crystal	system	functional	remark	preferred charge state for a Fermi level at the valence band top of amorphous InGaZnO₄ [e]	stable charge q with the Fermi energy at the amorphous InGaZnO₄ conduction-band edge [e]
V_O defect in the interface region of a-HfO₂ on a-InGaZnO₄	layer: amorphous InGaZnO₄, distance from interface 1: 4.0 Å, bonded atoms: 3 Ga	TASK	one site in one model; shallow levels aren't counted; includes a wider rearrangement of the stack; a lower structure may be missing	2	0.00
oxygen interstitial near the heterointerface of an amorphous SiO₂ film on amorphous InGaZnO₄	0.4 Å into the amorphous InGaZnO4 from interface 2, bonded to 1 O + 1 Si at charge +1, bonded to 1 Si + 1 Zn at charge -2	TASK	one site in one model; shallow levels aren't counted; the defect moves or rebonds away from this site	0.00	-2
nitrogen on the oxygen site near the interface of a-Al₂O₃ on a-InGaZnO₄	z = 0.2 Å into amorphous InGaZnO₄, with z = 0 at interface 1	HISS	one site in one model; shallow levels aren't counted; includes a wider rearrangement of the stack	4	-1